First-principles data

Compound  Symmetry  System  Functional  Result
Hf11N12  R-3m  -  r²SCAN+rVV10  volume 11.7 Å³/atom
TlInTeO6  Cmmm  -  hybrid DFT (HSE06)  calculated min. direct gap 1.01 eV
tetragonal BaAc9ON8H  P4/m, #83  -  DFT (r2SCAN)  D_calc 9.12 g/cm^3; decomposition energy (negative if stable) 34 meV atom⁻¹; E_coh 5.22 eV atom⁻¹; DOS at the Fermi level 0.22 per eV per atom
monoclinic PtSeCl  P2/c, #13  no spin  rev-vdW-DF2  D_calc 7.41 g/cm^3
TaW2B2  P4/mbm  (301) surface  DFT (r2SCAN)  WF 4.48 eV
cubic MgFeIr2 (331)  Fm-3m, #225  -  DFT (r2SCAN)  WF 4.27 eV
CaPdTl2  Cmcm  (010) surface, slab: large  DFT (r2SCAN)  H adsorption energy (r2SCAN) 0.11 eV; E_ads of CO (r2SCAN) -0.64 eV; E_ads(H) − E_ads(CO) (r²SCAN) 0.75 eV
monoclinic Mg6Pd5HfBr36  C2, #5  -  DFT (r2SCAN)  K0 12 GPa